Compound & Space group & Functional & Remark & Result \\
\hline
Ca2Mn2C3 & No. 12 & DFT-r2SCAN & - & average partial charge on calcium by Bader partitioning 1.39 e; average partial charge on manganese by Bader partitioning 0.85 e; average partial charge on carbon by Bader partitioning -1.49 e \\
La8RuIn3 & No. 186 & DFT-r2SCAN & - & average QTAIM atomic volume of La 28.1 Å³; average QTAIM atomic volume of Ru 32.7 Å³; average QTAIM atomic volume of In 42.0 Å³ \\
CsTlCo2Cl8 & No. 2 & r2SCAN+U+rVV10 & - & me* at 23° from [11−1] 43 m_e \\
YV6Sn2Ge4 & P6/mmm & DFT-r2SCAN & - & stiffness coefficient c11 284 GPa; stiffness coefficient c12 74.3 GPa; stiffness coefficient c13 70.0 GPa; stiffness coefficient c33 335 GPa; stiffness coefficient c44 89.6 GPa \\
K2LiNpSe4 & No. 10 & r2SCAN+rVV10 & - & Vzz at the Li nucleus -0.025 ×10²¹ V/m²; EFG asymmetry (Li) 0.73; magnitude of e²qQ/h at the Li site 0.024 MHz; Li NQR frequency ν_NQR (highest line) 0.013 MHz \\
C36H36N2O3Zn & No. 5 & r2SCAN+rVV10 & - & formation energy per atom -0.12 eV atom⁻¹ \\
RbMo2O2F9 & No. 13 & r2SCAN+rVV10 & - & Vzz at the Rb nucleus -0.77 ×10²¹ V/m²; EFG asymmetry (Rb) 0.06; magnitude of e²qQ/h at the Rb site 2.49 MHz; Rb NQR frequency ν_NQR (highest line) 1.24 MHz; Vzz at the Mo nucleus -1.40 ×10²¹ V/m²; EFG asymmetry (Mo) 0.94 \\
Ti3Nb2Ir & No. 65 & DFT-r2SCAN & - & Ti–Ir nearest-neighbor distance 2.67 Å; Ti–Nb nearest-neighbor distance 2.69 Å \\
Ca2Pt4AuGe3 & No. 115 & DFT-r2SCAN & - & Pt–Ge nearest-neighbor distance 2.38 Å; Pt–Au nearest-neighbor distance 2.68 Å; Ca–Pt nearest-neighbor distance 3.12 Å \\
Li2HgMnCl6 & No. 146 & r2SCAN+U & - & distance to the convex hull 32 meV/atom; density 3.75 g/cc; formation energy with SOC -1.517 eV atom⁻¹ \\
Rh6B2P & No. 12 & DFT-r2SCAN & metallic, and in good metals electrons carry most of the heat & B/G ratio 3.28; longitudinal wave velocity 5.79 km s⁻¹; transverse acoustic velocity 2.70 km s⁻¹; average speed of sound 3.04 km s⁻¹; T_Debye 387 K; theoretical minimum κL 1.1 W/(m K) \\
Nb10Ga6N & No. 162 & DFT-r2SCAN & - & number of electrons in occupied 4d states per Nb atom 4.1; Nb 4d-band center vs. EF (occupied states) -2.13 eV; number of electrons in occupied 4s states per Ga atom 1.0; Ga 4s-band center vs. EF (occupied states) -6.93 eV; number of electrons in occupied 4p states per Ga atom 2.3; Ga 4p-band center vs. EF (occupied states) -2.55 eV \\
K2Sb4S7 & No. 15 & r2SCAN+rVV10 & - & average QTAIM atomic volume of K 20.7 Å³; average QTAIM atomic volume of Sb 24.6 Å³; average QTAIM atomic volume of S 30.0 Å³ \\
BaCu2InSe4 & No. 121 & r2SCAN+rVV10 & - & formation energy per atom -0.85 eV atom⁻¹ \\
pyrochlore Tm2Ru2O7 & - & r2SCAN shifted to the HSE06 gap & 4f levels left out & zero-frequency electronic refractive index 2.56; high-frequency dielectric constant ε∞ 6.55; n at 589 nm 2.84; photon energy hν at the 1 per micron onset of direct absorption 1.85 eV; calculated absorption edge offset above Eg 0.29 eV; photon energy hν at the 10 per micron onset of direct absorption 2.05 eV \\
AlUTiO6 & No. 163 & r2SCAN+U & - & largest local spin moment inside an integration sphere 0.93 μ_B; mean spin-splitting energy over the uppermost 1 eV of the occupied bands 0.001 eV; average spin splitting in the lowest 1 eV of unoccupied states 0.016 eV; energy of the most stable non-altermagnetic spin configuration with respect to the most stable altermagnetic one 0.6 meV per magnetic atom \\